Computed values

Within r2SCAN on r2SCAN+rVV10 geometries, a C atom (in C6H19N3Sb; bonded to 3 H and N; C-N 1.45 Å; one of 4 alike) of reacted Sb(NMe2)3 (turned into C6H19N3Sb (with H from the slab, on O)) on low-cristobalite SiO2 (101) facet terminated by single silanols at 4.9/nm² (θ = 0.61 nm⁻²) (remark: other products may be lower) is found to have a ground-state QTAIM charge of C of 0.45 e and a highest minus lowest initial-state C 1s core-level shift (CLS) among like atoms of 0.14 eV.